{"compound": "HfNiAg", "space_group": "I4mm", "method": "HSE12s", "N(E) within ~0.2 eV of EF [states/eV per atom]": 0.274, "mean carrier speed at the Fermi energy [10⁵ m/s]": 6.427}
{"compound": "KTaF6 (potassium hexafluorotantalate)", "space_group": "Fm-3m", "method": "LDA", "C11 [GPa]": 66.53, "C12 [GPa]": 2.98, "C44 [GPa]": 0.27}
{"compound": "Cs2AgAuTiS4", "space_group": "C222", "system": "2 GPa", "method": "HISS+SOC", "calculated energy band gap [eV]": 2.30}
{"compound": "Ba4S3Se", "space_group": "Pm-3m", "method": "PET-MAD-S 1.6+D3(BJ) (machine-learned potential)", "lowest zone-centre optic mode frequency (negative when imaginary) [1/cm]": 62.78, "average κL at 300 K [W/mK]": 7.879, "κl,avg (300 K, no isotope scattering) [W/mK]": 7.929}